Calculated properties

[HISS] Sr2EuAl in P4mm, #99: total magnetic moment per atom = 1.8 μB/atom
[revTPSS] L12 MnNi3 in Pm-3m: total magnetic moment per atom = 1.2 μB/atom; vs expt.: saturation moment per atom = 1.02 μB (Cu3Au type (L1_2))
[WC] MnSc2O in R3m, #160: total magnetic moment per atom = 0.7 μB/atom
[HISS] VMoF6 in R-3, #148, +0.75% uniaxial deformation along [11-20]: total magnetic moment per atom = 0.6 μB/atom